## NbVB (I4/mmm), (001) surface, 19.5 Å film
HSE06 hybrid DFT results
remark: doubtful: it includes the strain energy of another functional's geometry
surface energy: 3.33 J/m2

## ordered Sn0.25Ge0.75(11-20) surface (#148), 10.3 Å film
PET-OMat-S (machine-learned potential) results
surface energy: 0.53 J/m2

## Pd2NiGe4(11-20) surface (#166), 5.8 Å film
HSE06 hybrid DFT results
remark: doubtful: it includes the strain energy of another functional's geometry
surface energy: 0.93 J/m2

## YPd2Si(10-10) surface (#194), 11.0 Å film
HSE06 hybrid DFT results
remark: doubtful: it includes the strain energy of another functional's geometry
surface energy: 1.66 J/m2

## SrCu3(11-20) surface (#166), 6.2 Å film
r2SCAN meta-GGA results
surface energy: 1.03 J/m2

## ZrPdAg (P63/mmc), (11-20) surface, 9.4 Å film
HSE06 hybrid DFT results
remark: doubtful: it includes the strain energy of another functional's geometry
surface energy: 1.43 J/m2

## CuMnBiSe3(001) surface (#11), 16.5 Å film
MACE-MPA-0 (machine-learned potential) results
remark: not the ground state
surface energy: 0.29 J/m2

## LaIrPdGa2 (P4/nmm), (100) surface, 8.5 Å film
HSE06 hybrid DFT results
remark: doubtful: it includes the strain energy of another functional's geometry
surface energy: 1.14 J/m2

## Na2TlNbO4(100) surface (#121), 14.7 Å film
r2SCAN meta-GGA results
remark: doubtful: it includes the strain energy of another functional's geometry
surface energy: 0.57 J/m2

## Li2RuSnO6 (Pnn2), (100) surface, 9.8 Å film
HSE06 hybrid DFT results
remark: doubtful: it includes the strain energy of another functional's geometry
surface energy: 0.43 J/m2

## Cu3Zn(0001) surface (#194), 8.4 Å film
DFT (PBEsol) results
surface energy: 1.49 J/m2

## ZrTiAs (I4/mmm), (100) surface, 7.5 Å film
r2SCAN meta-GGA results
surface energy: 1.98 J/m2

## LiMgBN2(100) surface (#119), 15.1 Å film
DFT-LDA results
remark: doubtful: it includes the strain energy of another functional's geometry
surface energy: 0.82 J/m2

## Li2BaCd2Ge2(10-11) surface (#166), 11.7 Å film
DFT (PBEsol) results
surface energy: 0.78 J/m2

## AgCu8(10-11) surface (#148), 15.1 Å film
SG4 results
remark: doubtful: it includes the strain energy of another functional's geometry
surface energy: 1.92 J/m2

## ZrIrCoZn(110) surface (#216), 8.7 Å film
HISS+SOC results
remark: doubtful: it includes the strain energy of another functional's geometry
surface energy: 2.30 J/m2